Simulation summary

LaAuIn [Pnma] was studied in r2SCAN, where its lanthanum 5d occupation number per atom equals 2.1, its normalized first moment of the occupied La 5d projected density of states about EF equals -2.26 eV, its lanthanum 4f occupation number per atom equals 0.2, its normalized first moment of the occupied La 4f projected density of states about EF equals -1.55 eV, its gold 5d occupation number per atom equals 9.5 and its normalized first moment of the occupied Au 5d projected density of states about EF equals -4.77 eV.
Bi4Te2O9Br2 [P4mm] was studied in r²SCAN+rVV10, where its hole effective mass in the ab plane equals 1.1 m0 and its hole effective mass along the c axis equals 3.2 m0.
Ce5PuP6 [C2/m] was studied in r2SCAN, where its Ce-site μ_spin magnitude (incl. SOC) equals 0.83 Bohr magnetons and its Pu-site μ_spin magnitude (incl. SOC) equals 4.54 Bohr magnetons.
Within r²SCAN+rVV10 shifted to the HSE06 gap, CsLaZn2Br8 [R-3] is found to have a direct-transition absorption onset at α = 1 × 10⁴ cm⁻¹ of 4.43 eV, a calculated onset–gap separation (E_onset − E_gap) of 0.17 eV, a direct-transition absorption onset at α = 10 × 10⁴ cm⁻¹ of 5.25 eV, an α at 589 nm (direct transitions only) of 0.00 per μm and a limiting efficiency of a 0.5-micrometre-thick solar cell based on the direct absorption spectrum of 0.0 %.
zirconium silicon telluride [P4/nmm] was studied in r²SCAN+rVV10 (remark: metallic, and in good metals electrons carry most of the heat), where its electronic part of the thermal conductivity (WF law, r2SCAN, 300 K) equals 38 W m-1 K-1, its ratio of bulk modulus to shear modulus equals 1.21, its longitudinal speed of sound equals 4.24 km s⁻¹, its vt equals 2.66 km s⁻¹, its average speed of sound equals 2.93 km s⁻¹, its ΘD equals 310 K and its amorphous limit of the lattice thermal conductivity equals 0.67 W m-1 K-1.
Within r2SCAN, Cu2Ge2As3P [C2] is found to have an E_form of 0.0 eV per atom.
Within r²SCAN+U, double perovskite bismuth nickel manganese oxide [P2_1/c] is found to have a manganese 3d occupation number per atom of 4.8, a normalized first moment of the occupied Mn 3d projected density of states about the VBM of -4.45 eV, an oxygen 2p occupation number per atom of 5.0 and a normalized first moment of the occupied O 2p projected density of states about the VBM of -3.28 eV.
Within r²SCAN+rVV10 shifted to the HSE06 gap, KPtPS4 [I4/mcm] is found to have a refractive index for 589 nm light polarised normal to the c axis of 2.05 and a refractive index along the c axis at 589 nm of 2.59.
Within r2SCAN, CaAu6Zn [P4/mmm] is found to have a plasma energy of 5.22 eV, an rms Fermi velocity ⟨v_F²⟩^(1/2) of 8.09 ×10⁵ m/s, a figure of merit ρ0λ of 16.2 ×10⁻¹⁶ Ω m², a lowest Drude plasma frequency of 5.21 eV, an ωp,max of 5.25 eV and an electrical resistivity times electron mean free path (ρ·λ) for transport along the best axis of 13.1 ×10⁻¹⁶ Ω m².
Li3ReH6 [Cmc2_1] was studied in r2SCAN, where its rhenium 5d occupation number per atom equals 6.5, its normalized first moment of the occupied Re 5d projected density of states about the VBM equals -2.28 eV, its hydrogen 1s occupation number per atom equals 1.3 and its normalized first moment of the occupied H 1s projected density of states about the VBM equals -4.79 eV.
ScPd5Te [P4/mmm] was studied in r2SCAN, where its N(EF) with SOC equals 0.48 per eV per atom.
BaHoFe4O7 [P1] was studied in r²SCAN+U, where its mean Bader effective charge QB of Ba equals 1.58 e, its mean Bader effective charge QB of Ho equals 2.21 e, its mean Bader effective charge QB of Fe equals 1.45 e and its mean Bader effective charge QB of O equals -1.37 e.